| compound | case | theory | remark | result |
|---|---|---|---|---|
| SiO2/GaN stack with interfaces on the polar GaN faces | O vacancy (charge 0; 0.7 Å into the amorphous SiO2 from the interface at the Ga face (0001) of GaN; nearest its centre are Si at 1.7 Å, Ga at 1.8 Å and O at 2.3 Å) in a stack | PBEsol on HSE06 geometries | atoms' shifts narrowly missed their lab check; one small model of the interface | defect-induced initial-state Si 2p core-level shift for one atom 3.7 Å from the defect center 0.14 eV; defect-induced initial-state N 1s core-level shift for one atom 3.7 Å from the defect center -0.33 eV; defect-induced initial-state O 1s core-level shift for one atom 4.1 Å from the defect center 0.00 eV; defect-induced initial-state Si 2p core-level shift for one atom 4.1 Å from the defect center -0.10 eV; defect-induced initial-state N 1s core-level shift for one atom 4.1 Å from the defect center 0.01 eV |
| SiO2 on Si3N4 | interstitial O (charge 0; 2.9 Å into the amorphous Si3N4 from the interface; nearest its centre are O at 0.0 Å, Si at 1.6 Å and Si at 1.6 Å) in a stack | PBEsol on HSE06 geometries | atoms' shifts narrowly missed their lab check; one small model of the interface; atoms move off their sites | initial-state Si 2p BE shift due to the defect for the atom with the lower of 2 distinct values 1.6 Å from its center -0.28 eV; initial-state contribution to the defect-induced Si 2p binding-energy shift ΔEB of an individual atom 1.6 Å from the defect center (algebraically higher of 2 distinct shifts at that distance) 0.19 eV; initial-state N 1s BE shift due to the defect for the atom with the lower of 2 distinct values 2.6 Å from its center -0.20 eV; initial-state contribution to the defect-induced N 1s binding-energy shift ΔEB of an individual atom 2.6 Å from the defect center (algebraically higher of 2 distinct shifts at that distance) 1.20 eV; mean defect-induced initial-state ΔEB(N 1s) over 2 atoms 2.7 Å from the defect's centre (3rd highest of 3 groups there) -0.24 eV; initial-state contribution to the defect-induced N 1s binding-energy shift ΔEB of an individual atom 2.7 Å from the defect center (algebraically 2nd highest of 3 distinct shifts at that distance) -0.14 eV |
| SiO2 layer on the (110) surface of silicon | interstitial H (charge +1; 1.7 Å into the Si from the interface; nearest its centre are H at 0.0 Å, Si at 1.6 Å and Si at 1.6 Å) in a stack | PBEsol on HSE06 geometries | atoms' shifts narrowly missed their lab check; one small model of the interface | initial-state Si 2p BE shift due to the defect for the atom with the lower of 2 distinct values 1.6 Å from its center 1.15 eV; initial-state contribution to the defect-induced Si 2p binding-energy shift ΔEB of an individual atom 1.6 Å from the defect center (algebraically higher of 2 distinct shifts at that distance) 1.25 eV; defect-induced initial-state O 1s core-level shift for one atom 2.5 Å from the defect center 0.86 eV; defect-induced initial-state O 1s core-level shift for one atom 2.6 Å from the defect center 0.88 eV; defect-induced initial-state Si 2p core-level shift for one atom 2.7 Å from the defect center 0.48 eV; defect-induced initial-state Si 2p core-level shift for one atom 2.9 Å from the defect center 0.50 eV |
| SiO2 on Si0.75Ge0.25(001) strained to Si | Si dangling bond (backed by three Si) (charge -1; 0.5 Å into the Si0.75Ge0.25 from the interface; nearest its centre are Si at 0.0 Å, Si at 2.4 Å and Si at 2.4 Å) in a stack | PBEsol on HSE06 geometries | atoms' shifts narrowly missed their lab check; one small model of the interface; the alloy is an ordered stand-in | mean defect-induced chemical shift of the silicon 2p binding energy (initial state, 2 atoms, lower-valued of 2 environments at 3.7 Å from the defect centre) -0.38 eV; initial-state contribution to the defect-induced Si 2p binding-energy shift ΔEB of an individual atom 3.7 Å from the defect center (algebraically higher of 2 distinct shifts at that distance) -0.26 eV; defect-induced initial-state O 1s core-level shift for one atom 3.9 Å from the defect center -0.29 eV; defect-induced initial-state Si 2p core-level shift for one atom 3.9 Å from the defect center -0.35 eV; defect-induced Si 2p core-level binding energy shift (initial-state approximation, mean of 3 atoms at 4.0 Å from the defect centre) -0.36 eV; defect-induced initial-state O 1s core-level shift for one atom 4.0 Å from the defect center -0.26 eV |